La3Ti2Ge2Si2N11 [Pba2], (010) surface plane by r2SCAN => surface energy γ 1.98 J m⁻²